| Crystal | Functional | Result |
|---|---|---|
| PF3 adsorbed on Co/Si-terminated CoSi2(110) | rev-vdW-DF2 | nearest surface Co distance from adsorbate P 2.09 Å; r(F–P) within the adsorbate 1.58 Å |
| PH3 adsorbed on Al/Co-terminated CoAl(110) | rev-vdW-DF2 | nearest surface Co distance from adsorbate P 2.14 Å; r(P–H) within the adsorbate 1.43 Å |